Hf1 O6 Sr2 Ti1 in I4/m | MACE-MPA-0 (machine-learned potential) | volume: 13.1 Å³/atom
Ge1 Si1 W1 in I4mm | PET-OMAD-S (machine-learned potential) | shear modulus (Hill average): 152.8 GPa | Young's modulus (Hill average): 365.1 GPa | elastic constant C11: 362.7 GPa | elastic constant C12: 119.4 GPa | elastic constant C13: 96.09 GPa | elastic constant C33: 451.8 GPa
cattierite (CoS₂), sulfur-site selenium, Se doping level: 6.25% | optB88-vdW (remark: doubtful) | net spin moment of the cell: 6.649 μB
As2 Fe8 Pb1 Sb1 in I4mm | DFT-PBEsol | energy of formation: 0.10 eV/atom